First-principles data

crystal	space group	method	remark	TaMo2–TaNb2 mixing energy (P4/mmm endmembers as reference) [meV atom⁻¹]
TaNbMo	I4/mmm, no. 139	vdW-DF2	doubtful: it includes the strain energy of another functional's geometry	10.15